DFT results

At the MGGAC level, Cd6SSe5 (space group #65) (remark: doubtful: the average over energy may be far from the value at the Fermi level itself, and can even change the other way) shows a DOS near E_F (about ±0.4 eV) of 0.034 states/eV per atom.

According to HSE06, Cs2ZnSnTe4 (space group #121) has a lattice parameter a of 9.261 Å, a lattice parameter c of 7.386 Å, a density ρ of 5.034 g/cm³, a ⟨d_NN⟩ of 2.979 Å and a separation of the closest pair of atoms of 2.736 Å.

According to MACE-MPA-0 (machine-learned potential), K2CdSnS4 (space group #5) has a minimum optical phonon frequency ω_min at the Γ point (imaginary modes negative) of 55.57 1/cm.

According to r2SCAN, an ultrathin sheet of In3Ga3SSe5 (remark: doubtful) has a valence band maximum below the vacuum level of 6.07 eV.

At the r2SCAN level, IrRhAl4 (space group #12) shows a DOS near E_F (about ±0.2 eV) of 0.197 states/eV per atom.

At the r2SCAN-L level, HfCrCo (space group #38) shows a DOS near E_F (about ±0.4 eV) of 1.109 states/eV per atom.

At the r2SCAN level, the (001) surface of KInS (space group Cmcm) (6.0 Å film) shows a surface formation energy of 0.23 J m⁻².

According to r2SCAN+rVV10, Al substituting for Ni (site 1 of 3) in Mg3Ni5O8 (space group R-3m) (1 in 10) (remark: not the ground state; doubtful: it includes the strain energy of another functional's geometry) has an energy of substitution of -3.33 eV.

At the r2SCAN level, a (100) slab of Mg2Cd3Te5 (space group #5) (15.3 Å thick film) shows a valence band maximum below the vacuum level of 5.47 eV.

At the HSE06 level, a neutral missing O atom (6-fold site) in Ba2CuWO6 (space group #139) (30-site supercell) shows a calculated gap between the highest occupied and lowest unoccupied levels of 0.000 eV, a total spin moment per cell of 1 μ_B and a max. atomic spin moment m_s of 0.379 μ_B.

At the r2SCAN level, a (100) slab of La2SnSe5 (space group #55) (4.0 Å thick film) shows a ⟨d_NN⟩ of 2.856 Å, a distance between the top and bottom atomic planes of the slab of 3.361 Å and a separation of the closest pair of atoms of 2.751 Å.

At the r2SCAN level, neutral antisite Pt on the Fe sublattice (next to 8 Co) in Fe5Co7Pt2 (space group #12) (28-site supercell) shows a mean outward displacement of first-shell atoms from the defect site of 0.093 Å and a largest host-atom relaxation distance of 0.139 Å.

According to PBEsol, Sc3CoIn2 (space group #123) has a DOS near E_F (about ±0.4 eV) of 0.611 states/eV per atom, a degree of spin polarisation around E_F of -5.10 % and a max. atomic spin moment m_s of 0.840 μ_B.

At the HSE06 level, the (100) surface of TiV2N (space group P4/nmm) (7.5 Å film) (remark: doubtful: it includes the strain energy of another functional's geometry) shows a surface formation energy of 2.87 J m⁻².

According to PBEsol, La5ZnPb3 (space group #193) has a ΔH_f of -0.55 eV per atom.

According to BEEF-vdW, neutral interstitial Sn in Co5Ga3Sn2 (space group #11) (40-site supercell) has a DOS near E_F (about ±0.4 eV) of 0.959 states/eV per atom.

At the HSE06 level, LiScPb2O6 (space group #146) (remark: doubtful) shows a calculated maximum bandgap in the neighbourhood of the Fermi energy of 2.260 eV.

According to r2SCAN, a Ge-on-P substitution in Zn2Si2PAs3 (space group #5) (substitution level 1/4) has a lattice parameter a of 12.25 Å, a length of lattice vector b of 5.563 Å, a lattice parameter c of 5.533 Å, a ⟨d⟩ from the doped site to its 4 NNs of 2.400 Å and an atomic volume change ΔΩ/Ω_0 of 0.978 %.

According to mTASK, SrSe3 (space group P-421m) has a calculated band-gap energy of 1.99 eV.

According to LAK, a neutral H interstitial defect in MgCd5S2Te4 (space group #1) (24-atom simulation cell, with respect to the elemental phases) (remark: doubtful: it includes the strain energy of another functional's geometry) has a defect formation enthalpy ΔH_f of 2.01 eV.

At the HSE06 level, a neutral missing Te atom (site 2 of 3) in Zn8S3Se2Te3 (space group #6) (32-atom simulation cell, with respect to the elemental phases) (remark: doubtful: it includes the strain energy of another functional's geometry) shows a defect formation enthalpy ΔH_f of 2.86 eV.

At the SevenNet-0 (machine-learned potential) level, neutral interstitial Cu in CaCu8As4 (space group #87) (26-atom simulation cell, with respect to the elemental phases) shows a defect formation enthalpy ΔH_f of 0.50 eV.

According to r2SCAN, Pd substituting for Cu in a sheet of Cu2SnCl6 (1 in 8) has a lattice parameter a of 6.438 Å, a thickness t measured between outermost atomic centres of 2.906 Å, a ⟨d⟩ from the doped site to its 3 NNs of 2.600 Å and a ΔA_atom/A_atom of 0.836 %.

According to HSE06, an Al-on-Si substitution in YRh4Si2 (space group #136) (substitution level 1/8) (remark: doubtful: it includes the strain energy of another functional's geometry) has an energy of substitution of 0.69 eV.

At the r2SCAN level, BaIrPtS4O2 (space group #5) shows an average distance from O to its 2 nearest neighbors of 2.017 Å and an average distance from S to its 2 nearest neighbors of 2.336 Å.

At the HSEsol level, KNa2YBr3Cl3 (space group #1) shows a calculated band-gap energy of 5.86 eV.

According to r2SCAN, an As-on-Si substitution in Mg3Si2 (space group #127) (substitution level 1/16) has a lattice parameter a of 6.876 Å, a lattice parameter c of 4.035 Å, an average distance from the dopant site to its nearest neighbor of 2.397 Å and an atomic volume change ΔΩ/Ω_0 of 0.219 %.

At the Stillinger-Weber (force field) level, Hg3Zn3Se3STe2 (space group Cm) shows a bulk modulus K of 61 GPa.

At the r2SCAN level, a neutral missing Al atom (5-fold site) in LaGaAl3 (space group #107) (45-site supercell) shows a mean outward displacement of first-shell atoms from the defect site of -0.178 Å and a largest host-atom relaxation distance of 0.186 Å.

Experimentally, LiCN (Pnma) has a formation enthalpy of -121 kJ/mol. According to PBEsol, LiCN (space group Pnma) has a ΔH_f of -0.22 eV per atom.

At the LAK level, ScTiRu6B (space group F-43m) (remark: doubtful: it includes the strain energy of another functional's geometry) shows an excess enthalpy over a mechanical mixture of Fm-3m Sc2Ru6B and Fm-3m Ti2Ru6B of 10.11 meV atom⁻¹.

At the HISS level, a (110) slab of half-Heusler HfRuSb (13.2 Å thick film) shows a work function φ of 4.04 eV.